formula & system & theory & remark & ZPVE [eV] \\
\hline
gaseous MnCp(CO)2(N2)⁺ & doublet, cation of: dicarbonyl(cyclopentadienyl)(dinitrogen)manganese & ωB97X-D3(BJ) & - & 3.029 \\
gaseous Co(acac)(C2H4) & name: (acetylacetonato)(ethylene)cobalt & ωB97X-D3(BJ) & - & 4.541 \\
gaseous CrCp(CO)(NO)⁺ & doublet, cation of: carbonyl(cyclopentadienyl)(nitrosyl)chromium & ωB97X-D3(BJ) & a ground state's spin is unsure & 2.763 \\
gaseous As(NHMe)3 & name: tris(methylamino)arsine & ωB97X-D3(BJ) & - & 4.483 \\
gaseous Cr(OAc)3⁻ & quintet, anion of: tris(acetato)chromium & ωB97X-D3(BJ) & - & 4.174 \\
gaseous La(NH2)(NMe2)2 & name: amidobis(dimethylamido)lanthanum & ωB97X-D3(BJ) & - & 5.039 \\
gaseous Pt(OH)(dmap)⁺ & doublet, cation of: (1-dimethylamino-2-propoxo)(hydroxo)platinum & ωB97X-D3(BJ) & - & 5.172 \\
gaseous NbCl5(NCMe) & name: (acetonitrile)pentachloroniobium & ωB97X-D3(BJ) & - & 1.484 \\